Simulation summary

compound & space group & case & theory & remark & result \\
\hline
free pair of neutral niobium and tin atoms & - & lowest electronic state found, spin-unrestricted & scalar-relativistic PBE0 & unlike r2SCAN's & number of unpaired electrons (n$_α$ − n$_β$) at r = 1.3 Å 1; number of unpaired electrons (n$_α$ − n$_β$) at r = 2.4 Å 5 \\
the gas-phase reaction InEt → In + Et & - & - & a collision-limit estimate on ωB97M(2)//PBE0-D3(BJ) & not checked against measurements; spin-orbit coupling is treated only roughly & log10 k$_∞$ (s⁻¹), upper bound, 200 °C -4.8; log10 k$_∞$ (s⁻¹), upper bound, 300 °C -1.2; log10 k$_∞$ (s⁻¹), upper bound, 400 °C 1.4 \\
monoclinic ZrO2 & P21/c & Ni migration by the interstitial mechanism, path: the lowest for long-range travel within one plane, charge 0 & DFT-PBEsol & not checked against measurements & lowest eigenvalue of the saddle-point elastic dipole tensor relative to the orientation-averaged ground state (positive for lattice expansion) 0.2 eV; ΔP$_2$ (ΔP$_1$ ≤ ΔP$_2$ ≤ ΔP$_3$), principal values of the saddle-point elastic dipole minus the orientation-averaged ground-state dipole, positive = expansive 12.0 eV; max. principal value of the migration dipole tensor, transition state minus orientational average of the ground state (> 0 for expansion) 13.2 eV \\
adatom of F on free-standing pentagonal monolayer PdS$_2$ & - & - & r²SCAN+rVV10 + spin-orbit coupling & such values missed their lab check & E(0/+1) - E$_{VBM}$ 0.25 eV; E$_{CBM}$ - E(0/+1) 1.16 eV; Fermi-level position of the +1/0 charge-state transition, with the vacuum level as zero -5.49 eV; E(-1/0) - E$_{VBM}$ 0.97 eV; E$_{CBM}$ - E(-1/0) 0.44 eV; Fermi-level position of the 0/-1 charge-state transition, with the vacuum level as zero -4.77 eV \\